Ta2VCo2Mo in No. 12
functional: optPBE-vdW
average DOS within approximately ±0.2 eV of the Fermi level: 1.340 states/eV per atom

SrAu4P2 in No. 166
functional: DFT-r2SCAN
average DOS within approximately ±0.2 eV of the Fermi level: 0.170 states/eV per atom

Pd5Tl in No. 65
functional: HISS
average DOS within approximately ±0.2 eV of the Fermi level: 0.369 states/eV per atom

SrZn5 in P6/mmm, on the lattice of SrPt5
functional: vdW-DF-cx
average DOS within approximately ±0.2 eV of the Fermi level: 0.370 states/eV per atom

C40 VSi2 in P6422
functional: DFT-r2SCAN
average DOS within approximately ±0.2 eV of the Fermi level: 0.545 states/eV per atom

MoGeSi in No. 123
functional: DFT-PBEsol
average DOS within approximately ±0.2 eV of the Fermi level: 0.147 states/eV per atom
G_VRH: 166.3 GPa
Hill-averaged Young's modulus: 390.3 GPa
C11: 374.5 GPa
C12: 116.8 GPa
C13: 93.66 GPa

AgPtAs in No. 216
functional: SCAN
average DOS within approximately ±0.2 eV of the Fermi level: 0.446 states/eV per atom
average vF: 7.520 10⁵ m/s

CuNiP in No. 216
functional: DFT-HSE06
average DOS within approximately ±0.2 eV of the Fermi level: 0.405 states/eV per atom
average vF: 9.198 10⁵ m/s

Fe4HfSi3 in P4/mmm, -1% biaxial strain in the (001) plane
functional: MS-PBEl
remark: doubtful: the average over energy may be far from the value at the Fermi level itself, and can even change the other way
average DOS within approximately ±0.2 eV of the Fermi level: 0.188 states/eV per atom

WHfS3Se in No. 156
functional: LDA (VWN)
average DOS within approximately ±0.2 eV of the Fermi level: 0.256 states/eV per atom

LaTiSi3 in P63/mmc
functional: DFT-HSE06
remark: doubtful
average DOS within approximately ±0.2 eV of the Fermi level: 0.209 states/eV per atom

ScTiAu2 in No. 51
functional: DFT-PBEsol
average DOS within approximately ±0.2 eV of the Fermi level: 0.926 states/eV per atom
degree of spin polarisation around EF: 9.02 %

La2PSb in P4/mmm
functional: DFT-HSE06
average DOS within approximately ±0.2 eV of the Fermi level: 0.050 states/eV per atom

CdPbAs2 in No. 115
functional: DFT (LDA)
average DOS within approximately ±0.2 eV of the Fermi level: 0.172 states/eV per atom
average vF: 4.336 10⁵ m/s

Sr2K2NiO2S2 in No. 139
functional: DFT-r2SCAN
average DOS within approximately ±0.2 eV of the Fermi level: 0.129 states/eV per atom
degree of spin polarisation around EF: -65.49 %
maximum atom-resolved spin moment: 1.620 μ_B

TaAu2 in No. 194, at the lattice parameters of TaRh2
functional: WC
average DOS within approximately ±0.2 eV of the Fermi level: 0.550 states/eV per atom

ScSi2 in No. 11, at the lattice parameters of TiSi2
functional: r2SCAN+D3(BJ)
average DOS within approximately ±0.2 eV of the Fermi level: 0.316 states/eV per atom

body-centered cubic K, ε_biax = -1% in the (001) plane
functional: DFT-HSE06
average DOS within approximately ±0.2 eV of the Fermi level: 0.652 states/eV per atom
average vF: 9.647 10⁵ m/s

Ta5Zr in Cmmm, on the lattice of Ta5Nb
functional: rev-vdW-DF2
average DOS within approximately ±0.2 eV of the Fermi level: 1.490 states/eV per atom

Li5CdCu4 in Cmmm
functional: HISS
average DOS within approximately ±0.2 eV of the Fermi level: 0.241 states/eV per atom

Ir2AuZn4 in No. 65
functional: r2SCAN+SOC
average DOS within approximately ±0.2 eV of the Fermi level: 0.282 states/eV per atom

Si7C in P-4m2, -0.5% biaxial strain in the (001) plane
functional: GFN1-xTB (tight binding)
average DOS within approximately ±0.2 eV of the Fermi level: 0.045 states/eV per atom
E(ε) − E(0): 0.542 meV atom⁻¹
mean in-plane stress σ∥ (positive = tensile): -0.853 GPa

Sc3HfSn2C2 in No. 156
functional: mBEEF
average DOS within approximately ±0.2 eV of the Fermi level: 0.320 states/eV per atom

Pt5Au in No. 123, ε_biax = +1.2% in the (001) plane
functional: HSE12
average DOS within approximately ±0.2 eV of the Fermi level: 0.846 states/eV per atom
E(ε) − E(0): 2.397 meV atom⁻¹
mean in-plane stress σ∥ (positive = tensile): 0.854 GPa